Within r²SCAN, Hf2CuRh [P4/mmm, tetragonal] (remark: doubtful; without LO-TO splitting) is found to have a top zone-centre optical mode of 161 cm⁻¹. When Mg2SiO4 (forsterite, Pnma) is measured, the band gap is 8.7 eV (300 K, normal-incidence specular reflectance). beta-Mg2SiO4 was studied in HSE06, where its calculated smallest valence-to-conduction band gap at the same k-point equals 6.665 eV. NaInSnO4 [I-4] was studied in r²SCAN (remark: doubtful), where its harmonic average of the effective mass of holes over crystal directions equals 2.166 mₑ. Within PBEsol+D3(BJ), Be6S5O [P31m] (+0.8% biaxial strain in the (0001) plane) (remark: without LO-TO splitting) is found to have a top zone-centre optical mode of 693 cm⁻¹. SrMn2P2 [P-3m1, trigonal] was studied in PET-OMat-S (machine-learned potential), where its ΔEf equals -0.66 eV/atom. Sr2PdGe [Amm2, orthorhombic] (fixed Ba2PdGe cell) was studied in PBEsol, where its calculated band gap equals 0.00 eV. GaBP2 [P3m1, trigonal] was studied in HSE06, where its calculated smallest valence-to-conduction band gap at the same k-point equals 1.839 eV. CdGa2SnAs4 [I-42m, tetragonal] was studied in rev-vdW-DF2, where its C44 equals 35.67 GPa, its highest Γ-point phonon frequency of the simulation cell equals 227.9 cm⁻¹, its Voigt-Reuss-Hill Poisson ratio ν_VRH equals 0.278, its polycrystalline longitudinal sound velocity equals 4.151 km s⁻¹, its S-wave velocity of the polycrystalline material equals 2.301 km s⁻¹ and its Debye temperature derived from elastic moduli equals 255.5 K. Na2CdSnS4 [I-4, tetragonal] was studied in HISS, where its calculated band gap equals 3.51 eV. Sc4InB2S [P-6m2, hexagonal] was studied in LDA, where its average DOS within approximately ±0.2 eV of the Fermi level equals 0.764 states/eV per atom. Ga2Se2Te [I4_1md, tetragonal] (under biaxial strain of -4.5% in the (110) plane) was studied in r²SCANh, where its calculated band gap equals 2.42 eV. In experiments on unstrained LiGaTe2 (chalcopyrite, I-42d), the band gap is 2.41 eV (single crystal, 298 K). Within HSE06, LiGaTe2 [P3m1, trigonal] (fixed LiAlTe2 cell) is found to have a calculated band gap of 0.31 eV. ZrAgGa [I4mm, tetragonal] was studied in PBEsol, where its Debye temperature derived from elastic moduli equals 313.2 K. Within r²SCAN, YInGa2N4 [I-4] (-1.2% biaxial strain in the (001) plane) is found to have a calculated band gap of 1.77 eV. Within r²SCAN, LiC2HO2 [P-1, triclinic] (+3% uniaxial strain parallel to [100]) is found to have a strain energy of 1.034 meV/atom and an applied uniaxial stress (σ > 0 for tension) of 1.134 GPa. Within HISS, TiRh5 [Cmmm, orthorhombic] (-1% uniaxial strain parallel to [001]) is found to have a calculated band gap of 0.00 eV. Within HSE12s, Mg3Zn2Te5 [I-4m2] (+2.25% uniaxial strain along [001], other dimensions held) is found to have a calculated smallest valence-to-conduction band gap at the same k-point of 2.568 eV. HgCP2 [P21/c] was studied in r²SCAN+rVV10, where its ΔEf equals 0.62 eV/atom. Within MACE-MPA-0 (machine-learned potential), Ag3SbS2Te2 [C2] is found to have a ΔEf of -0.08 eV/atom. Within PET-OMat-S (machine-learned potential), V4N [Cmmm] is found to have a Hill shear modulus of 86.00 GPa, a Young's modulus (Voigt–Reuss–Hill average) of 226.7 GPa, a Voigt-Reuss-Hill Poisson ratio ν_VRH of 0.318, a polycrystalline longitudinal sound velocity of 7.286 km s⁻¹, a S-wave velocity of the polycrystalline material of 3.766 km s⁻¹ and a Debye temperature derived from elastic moduli of 549.4 K. Within PBEsol, rhombohedral LaGaO3 [R-3c] (+3.6% uniaxial strain along [1-100], other dimensions held) (remark: without LO-TO splitting) is found to have a top zone-centre optical mode of 653 cm⁻¹. Within HSE06, InGa5ScN7 [R3m, rhombohedral] is found to have an electron effective mass m* of 0.20 mₑ. Y2RuNiZn [Imm2, orthorhombic] was studied in mBEEF, where its average DOS within approximately ±0.2 eV of the Fermi level equals 0.619 states/eV per atom. Within PBEsol, Ba2LaRuO6 [P-1, triclinic] (under biaxial strain of +0.5% in the (100) plane) (remark: not the ground state) is found to have a magnetic moment of 0.30 μB per atom. ScAgGaSn [Pmmm, orthorhombic] was studied in vdW-DF2 (remark: without LO-TO splitting), where its top zone-centre optical mode equals 187 cm⁻¹. NbRh3 [Pm-3m] (+3% biaxial strain in the (110) plane) was studied in PET-OMat-S (machine-learned potential), where its strain energy equals 38.36 meV/atom and its half-trace of the in-plane stress tensor (compression negative) equals 13.18 GPa. ordered In0.6Al0.4As [I-4m2, tetragonal] (fixed In3Al2P5 cell) was studied in PBEsol, where its lowest optical phonon frequency at Γ (imaginary shown as negative) equals 21.93 cm⁻¹. Within HSE06, NaAgYInI6 [R3, rhombohedral] is found to have a calculated band gap of 3.27 eV. Within PBEsol, SnGe3C4 [Amm2] is found to have a highest Γ-point phonon frequency of the simulation cell of 788.6 cm⁻¹ and an alloy formation enthalpy from the P42/mnm parent compounds GeC and SnC of 47.96 meV/atom. CaAl2Si2-type BaCd2As2 was studied in PBEsol, where its average volume per atom equals 26.7 Å^3/atom. Within PBEsol, ScAl5N6 [P-4m2, tetragonal] is found to have a Hill shear modulus of 84.71 GPa, a Young's modulus (Voigt–Reuss–Hill average) of 221.3 GPa, a C11 of 366.2 GPa, a C12 of 49.65 GPa and a C13 of 153.8 GPa. In3GaP4 [P-43m] was studied in PET-OMAD-S (machine-learned potential), where its average volume per atom equals 24.0 Å^3/atom.